{"formula": "orthorhombic NbMoC2", "sg": "No. 25", "case": "ε_biax = +0.5% in the (001) plane", "xc": "PBEsol+SOC", "mean density of states in a window of roughly ±0.2 eV centred on EF [states/eV per atom]": 0.641, "mean carrier speed at the Fermi energy [10⁵ m/s]": 3.553}